First-principles data

formula; symmetry; functional; remark; result
GaAs(110) covered by MoSi2; -; r2SCAN with HSE06 band edges; "this method failed a lab check: a barrier's change between two contacts on one III–V crystal; this method failed a lab check: a barrier's change between two nitrides or other such compounds on Si or Ge"; "n-type SBH 0.559 eV; p-type SBH 0.667 eV"
P6322 BaAl2O4(0001) on F-43m InSb(111)A; -; r2SCAN+rVV10 with HSE06 band edges; -; "valence band step from InSb to BaAl2O4 -4.14 eV; conduction band step from InSb to BaAl2O4 1.40 eV"
P6_3/mmc Mo2GaC(0001)/P4_2/nmc ZrO2(001); -; r2SCAN+rVV10; -; "shortest nearest-neighbor distance across the interface 2.01 Å; interface dipole (ID) 0.256 eV"
Nb3Te4 (niobium telluride); No. 176; r2SCAN meta-GGA; -; "crystallographic density D_x 7.07 g/cm^3; formation energy with respect to competing phases -41 meV per atom; energy of cohesion 4.61 eV atom⁻¹; density of states at the Fermi level 0.48 per eV per atom"
PbTiO3/K0.5Ag0.5Ta0.75Sb0.25O3 interface on a (001) K0.5Ag0.5Ta0.75Sb0.25O3 substrate; -; a dielectric-dependent hybrid with spin–orbit coupling; this method failed a lab check: barrier for electrons; conduction band step from PbTiO3 to K0.5Ag0.5Ta0.75Sb0.25O3 0.335 eV
P4/mbm Ta3B2(100)/Imma SiB3(010), lattice match 2; -; r2SCAN+rVV10; -; "shortest nearest-neighbor distance across the interface 1.99 Å; interface dipole (ID) -1.20 eV"
a-Al2O3–BaTi interface; -; r2SCAN with HSE06 band edges; "a learned potential made the glass; doubtful"; p-type SBH 5.11 eV
P3_221 SiO2(01-11)/P2_1/c La2SiO5(100) junction, lattice match 3; -; r2SCAN+rVV10 with HSE06 band edges; -; "valence band step from La2SiO5 to SiO2 -2.06 eV; conduction band step from La2SiO5 to SiO2 -0.439 eV"
I-42d AgAlS2(110)/I-42d ZnGeP2(110) junction; -; r2SCAN+rVV10 with HSE06 band edges; -; "valence band step from ZnGeP2 to AgAlS2 -1.21 eV; conduction band step from ZnGeP2 to AgAlS2 0.110 eV"
F-43m CdS(110)/R-3m Ba3P2O8(01-15) junction; -; r2SCAN+rVV10 with HSE06 band edges; -; "valence band step from Ba3P2O8 to CdS 1.74 eV; conduction band step from Ba3P2O8 to CdS -3.21 eV"
Immm Ti3B4(001) on Pmmn Cu3Al(100); -; r2SCAN+rVV10; -; "work per unit area to separate the interface into two free surfaces 3.07 J m-2; shortest nearest-neighbor distance across the interface 2.40 Å; Φ(Ti3B4) − Φ(Cu3Al) -1.13 eV"
P6_3/mmc Mg(10-10)/Pnna GeAsSe(001); -; r2SCAN+rVV10; -; "shortest nearest-neighbor distance across the interface 2.51 Å; interface dipole (ID) -1.02 eV"
GeSi7; P-43m; HSE06 hybrid DFT; -; min[E_CB2(k) − E_CB1(k)] for k near the CBM (HSE06, up to 5 eV) 0.28 eV
Im-3m W(111) on Cmc21 Ca3Ti2O7(100); -; r2SCAN+rVV10 with HSE06 band edges; this method failed a lab check: a barrier's change between two metals on one substrate; "n-type SBH 0.241 eV; p-type SBH 3.79 eV"
R-3c LaAlO3(11-20) on Pca21 ZrO2(110); -; r2SCAN+rVV10; -; "work per unit area to separate the interface into two free surfaces 2.80 J m-2; shortest nearest-neighbor distance across the interface 1.85 Å; interface dipole (ID) 1.33 eV"
TiN(100) contact to ML arsenene; -; r2SCAN+rVV10; -; "unrelaxed work of separation W_sep 0.855 J m-2; interlayer spacing at the contact 2.80 Å; work function Φ of the contact 2.87 eV; ΔE_vac on adding the sheet 0.946 eV"